When the reaction Si-H* + MoOCl4 → Si-(MoOCl4·H)* on Si(100)-(2×1) with H-Si-Si-H surface dimers (one H per dimer atom) (1.18 nm² cell, gas at 10 Pa) is calculated with transition-state theory on optB88-vdW//r2SCAN+rVV10 (remark: r2SCAN+rVV10 missed its lab check on sticking probabilities; a higher saddle may lie on the way; an electron probably moves on adsorption; with estimated vibrations), the log k (base 10, k in s⁻¹) for the surface reaction from the adsorbed state at 250 °C is 5.1.
We ran transition-state theory on optB88-vdW//r2SCAN+rVV10 on the reaction O-H* + MoO2(acac)2 → O-MoO2(acac)* + Hacac (MoO2(acac)2 = bis(acetylacetonato)dioxomolybdenum) at a full inhibitor layer of aniline (bound by aniline + OH* → C6H6N* + H2O; 4.5 per nm²), less one molecule per cell, on a-Al2O3 slab with 7.2 surface OH per nm² (1.11 nm² cell, gas at 10 Pa) (remark: not checked against measurements; a higher saddle may lie on the way; crowded by its periodic images; from a constrained structure, not a true saddle; one patch of a glass that a learned potential made; the slab has a lower form; the top may be a constrained point on the way into the layer; with estimated vibrations) and found that its log k (base 10, k in s⁻¹) for the surface reaction from the adsorbed state at 250 °C is -24.6.
We ran transition-state theory on optB88-vdW//r2SCAN+rVV10 on the reaction Hf(NMe2)4 → C8H23HfN4* + H* (by C-H scission; Hf(NMe2)4 = tetrakis(dimethylamido)hafnium) at a full inhibitor layer of imidazole (bound by imidazole → C3H3N2* + ½ H2; 6.1 per nm²) on clean W(110) (1.48 nm² cell, gas at 10 Pa) (remark: not checked against measurements; from a constrained structure, not a true saddle; the inhibitors move aside, over an unknown barrier; with estimated vibrations) and found that its log k (base 10, k in s⁻¹) for the surface reaction from the adsorbed state at 250 °C is -20.8.
When the reaction O-H* + HfCp(NMe2)3 → O-Hf(C5H5)(NMe2)2* + HNMe2 (HfCp(NMe2)3 = (cyclopentadienyl)tris(dimethylamido)hafnium) at a full inhibitor layer of 1-octanethiol (bound by OctSH + OH* → C8H17S* + H2O; 4.2 per nm²) on amorphous HfO2 with 6.7 OH per nm² (1.19 nm² cell, gas at 10 Pa) is calculated with transition-state theory on rev-vdW-DF2//r2SCAN+rVV10 (remark: not checked against measurements; from a constrained structure, not a true saddle; one patch of a glass that a learned potential made; with estimated vibrations), the log k (base 10, k in s⁻¹) for the surface reaction from the adsorbed state at 250 °C is -117.3.
When the reaction [C4H9S]* + MoCl5 → Cl* + [C4H9S]MoCl4* at a full inhibitor layer of butanethiol (bound by BuSH → C4H9S* + ½ H2; 5.0 per nm²), less one molecule per cell, on Mo(110) with a (2×1) overlayer of 0.5 ML O in threefold hollow sites (1.82 nm² cell, gas at 10 Pa) is calculated with transition-state theory on optB88-vdW//r2SCAN+rVV10 (remark: not checked against measurements; each molecule is taken to wait as the bound ion; from a constrained structure, not a true saddle; the adsorbed precursor is ionized, so this holds only at about one per cell; the reference layer relaxed to a lower form; the top may be a constrained point on the way into the layer; with estimated vibrations), the log k (base 10, k in s⁻¹) for the surface reaction from the adsorbed state at 400 °C is 9.9.
We ran transition-state theory on rev-vdW-DF2//r2SCAN+rVV10 on the reaction Ru(EtCp)2 → Ru(EtCp)* + EtCp* (Ru(EtCp)2 = bis(ethylcyclopentadienyl)ruthenium) at a full inhibitor layer of butanoic acid (bound by nPrCOOH → C4H7O2* + ½ H2; 6.1 per nm²), less one molecule per cell, on bare Cu(111) (1.48 nm² cell, gas at 10 Pa) (remark: not checked against measurements; a surface atom is drawn up, over an unknown barrier; from a constrained structure, not a true saddle; the inhibitors move aside, over an unknown barrier; with estimated vibrations) and found that its log k (base 10, k in s⁻¹) for the surface reaction from the adsorbed state at 250 °C is -29.6.
We ran transition-state theory on rev-vdW-DF2//r2SCAN+rVV10 on the reaction Hf(NMe2)4 → Hf(NMe2)3* + NMe2* (Hf(NMe2)4 = tetrakis(dimethylamido)hafnium) at a full inhibitor layer of aniline (bound by aniline → C6H6N* + ½ H2; 3.0 per nm²) on bare Rh(111) (0.99 nm² cell, gas at 10 Pa) (remark: not checked against measurements; an unconfirmed saddle; its electronic state is in doubt; r2SCAN+rVV10's magnetism here may be an artefact; the inhibitors move aside, over an unknown barrier; with estimated vibrations) and found that its log k (base 10, k in s⁻¹) for the surface reaction from the adsorbed state at 250 °C is -6.4.
When the reaction Si(NCO)4 → SiC4N4O4(CH3)* (in which the surface's Si-C bond parts, with what it took from the surface in brackets) on methylated a-SiO2 (SiOCH model) with 2.8 Si-CH3 and 1.4 OH per nm² (1.45 nm² cell, gas at 10 Pa) is calculated with transition-state theory on rev-vdW-DF2//r2SCAN+rVV10 (remark: this method missed its lab check on sticking probabilities; one patch of a glass that a learned potential made; the slab may have a lower form; with estimated vibrations), the log k (base 10, k in s⁻¹) for the surface reaction from the adsorbed state at 250 °C is -11.4.